First-principles data

When the silicon-oxygen pair (Si(B)–O(N)) in boron nitride (space group F-43m, No. 216) (charge +1, spin 1/2, about Cs symmetry, nucleus: B with 4 N at 1.56 to 1.58 Å, 2.44 Å from the atom with the most spin) is calculated with HSE06 (remark: this charge is never the stable one; in a test radical the isotropic part was over 25% off the all-electron value), the principal ¹¹B hyperfine coupling constant of smallest magnitude is 4.10 MHz, the ¹¹B principal hyperfine component A2 (intermediate in magnitude) is 4.73 MHz, the ¹¹B hyperfine tensor eigenvalue of largest magnitude is 5.96 MHz and the part of the ¹¹B hyperfine constant a_iso due to core-electron spin polarization is -0.01 MHz.
We ran HSE06 on B on Ga's site next to a vacancy of Ga in zinc-blende GaAs (space group F-43m) (charge -1, spin 1, about Cs symmetry, nucleus: B with 4 As at 2.12 to 2.16 Å, part of the defect, 2.12 Å from the atom with the most spin) (remark: in a test radical the isotropic part was over 25% off the all-electron value) and found that its principal ¹¹B hyperfine coupling constant of smallest magnitude is -2.15 MHz, its ¹¹B principal hyperfine component A2 (intermediate in magnitude) is -3.97 MHz, its ¹¹B hyperfine tensor eigenvalue of largest magnitude is -4.11 MHz and its part of the ¹¹B hyperfine constant a_iso due to core-electron spin polarization is -0.10 MHz.